[HSE06 ΔSCF on r²SCAN geometries] amorphous In-Zn-O with In:Zn = 1:5, O atom (neighbours Zn at 1.96 Å (which has 4 O), Zn at 2.00 Å (5 O), In at 2.16 Å (6 O), In at 2.18 Å (6 O)), melt-quench model no. 1, without defects (remark: not checked against measurements; a learned potential made the glass): core-level O 1s binding-energy shift (relative to its element's mean in the defect-free film) = -0.27 eV
[HSE06 ΔSCF on r²SCAN+rVV10 geometries] amorphous Al2O3 with 7.2 OH per nm², O atom (bonded to C and Hf; accepting an H bond from O; one of 2 alike) of intact adsorbed Hf(OMe)4, coverage 0.90 per nm² (remark: not checked against measurements; one small patch, and a learned potential made the glass; the surface is metastable, as it has a lower form; partly dissociated, with a bond stretched by over 18%; a bond of the surface opens): core-level O 1s binding-energy shift (relative to O bonded to C and Hf in gaseous Hf(OMe)4) = -1.11 eV
[LAK ΔSCF on r²SCAN geometries] TaN–monoclinic HfO2–TaN junction with all three layers (001)-oriented, O atom (bonded to 4 Hf at 2.16 to 2.30 Å; 4.6 Å into the monoclinic HfO2(001) from the electrode's outer plane) in a stack (remark: atoms' shifts narrowly missed their lab check; one small model of the interface; the stack has a lower, rebuilt form; the shift's zero is unsure by a few tenths of an eV): core-level O 1s binding-energy shift (relative to the mean line 3 to 5.5 Å from the metal in the monoclinic HfO2(001)) = -0.08 eV
[PBEsol ΔSCF on r²SCAN+rVV10 geometries] bare monoclinic HfO2(-111), O atom (bonded to C, and to Hf of the surface; O-C 1.17 Å, O-surface Hf 2.48 Å; one of 2 alike) of intact adsorbed Mo(CO)6, coverage 0.76 per nm² (remark: not checked against measurements): core-level O 1s binding-energy shift (relative to O bonded to C in gaseous hexacarbonylmolybdenum) = -1.72 eV